Simulation summary

When Ru2FeLaSr2O9 (P-3m1) is calculated with vdW-DF-C09 (remark: doubtful: it includes the strain energy of another functional's geometry), the E_mix (ref. Sr2LaFe3O9 and Sr2LaRu3O9, both P-3m1) is -13.74 meV per atom.